DFT results

Calculations on tetragonal ScTiSb [I4/mmm] with r²SCAN+rVV10 yield a net magnetic moment of 0.0 μB per atom. Calculations on orthorhombic LiGe$_{2}$N$_{3}$ [Imm2] with hybrid DFT (HSE06) yield a net magnetic moment of 0.0 μB per atom. With DFT (r2SCAN), we obtain for epsilon-Cu3Sb [Pmmn] a net magnetic moment of 0.0 μB per atom. Calculations on MoSi2-type Zr$_{2}$Pd with DFT (r2SCAN) yield a net magnetic moment of 0.0 μB per atom. With r²SCAN+rVV10, we obtain for monoclinic SbAs$_{3}$Te$_{6}$ [P2$_{1}$/m] a net magnetic moment of 0.0 μB per atom. Calculations on wurtzite MnO [P63mc] with r²SCAN+U yield a net magnetic moment of 0.0 μB per atom. Calculations on cubic Cu$_{24}$Ta$_{7}$PSe$_{32}$ [P$\bar{4}$3m] with HSEsol yield a net magnetic moment of 0.0 μB per atom. Calculations on monoclinic HgHfS$_{2}$ [P2/m] with vdW-DF3-opt2 yield a net magnetic moment of 0.0 μB per atom.